First-principles data

Within PBEsol, the (100) surface of Na4InBr5 (I4/m) (14.4 Å film) is found to have a surface energy of 0.18 J m-2.